Calculations on H interstitial near the o-Hf$_{0.5}$Zr$_{0.5}$O$_{2}$(100)/a-SiO$_{2}$ interface (6.2 Å into the orthorhombic Hf0.5Zr0.5O2 from interface 2, bonded to 1 O at charge +1, bonded to 1 Hf + 1 Zr at charge -1) with r²SCAN (remark: one site in one model; its depth differs with its charge; the same calculation in HSE06 missed its lab check) yield a transition level above valence band of orthorhombic Hf0.5Zr0.5O2 (+1/-1) of 3.05 eV.
Calculations on CHOH on the (001) face of Al/Cu-terminated η2-CuAl in the b < c < a setting with r2SCAN+rVV10//rev-vdW-DF2 (remark: the same calculation in rev-vdW-DF2 missed its lab check) yield a formation energy (against CH4(g), H2O(g) and H2(g)) of 1.65 eV.
With optB88-vdW//rev-vdW-DF2, we obtain for the surface step AlH(CH$_{3}$)$_{2}$(ads) → AlH(CH$_{3}$)(ads) + CH$_{3}$(ads) on Al/Co-terminated CoAl(110) with a preadsorbed CH$_{3}$ coverage of 6.6 nm⁻² (0.91 nm² cell) (remark: this method puts whole depositions too far uphill; the layer rearranges into a higher form than its reference, and a lower one may exist) a reaction energy (each species adsorbed separately) of 0.27 eV.
Calculations on Ge-Si bond oxidation by H$_{2}$O$_{2}$ + HF in water (SiGe, cluster model Ge(SiH$_{3}$)$_{3}$-SiH$_{3}$) (3 further explicit waters, etchant at 1 mol/L, its parts already together, an alternative to the lowest path found, one-step oxidation) with r2SCAN-D4/SMD//B3LYP-D4 (remark: this method missed its lab check; ωB97M-V's barriers for Ge and SiGe are far above those from measured etch rates) yield a Gibbs energy barrier at 25 °C (largest rise from the reactants or any minimum reached first) of 79.2 kJ/mol.